The N_O–Hf_Zr pair in monoclinic ZrO2 (charge 0, spin 1/2, on the O site with 3 Zr at a mean 2.09 Å, about C1 symmetry, nucleus: Zr with 6 O at 2.04 to 2.27 Å and 1 N at 2.20 Å, 2.2 Å from the atom with the most spin) was studied in DD-PBE0 on HSE06 geometries (remark: this charge is never the stable one; the isotropic part lacks core polarization), where its ⁹¹Zr dipolar hyperfine term T (A∥ = a_iso + 2T) equals 0.54 MHz.

The Ti_Hf–Sc_Hf pair in ZrHfO4 (Pc) (polar orthorhombic phase, Hf and Zr in alternate (001) planes, charge 0, spin 1/2, about C1 symmetry, nucleus: Zr with 7 O at 2.02 to 2.29 Å, 2.28 Å from the atom with the most spin) was studied in HSE06 (remark: hardly checked against measurements for such a metal; a lower, rearranged state exists; the isotropic part lacks core polarization), where its ⁹¹Zr dipolar hyperfine term T (A∥ = a_iso + 2T) equals -0.33 MHz.